Simulation summary

crystal, space group, system, theory, average DOS within approximately ±0.4 eV of the Fermi level [states/eV per atom]
Sn2InPd3, "P6/mmm, no. 191", ordered P6/mmm structure with 60% unlike-atom pairs, PBEsol, 0.360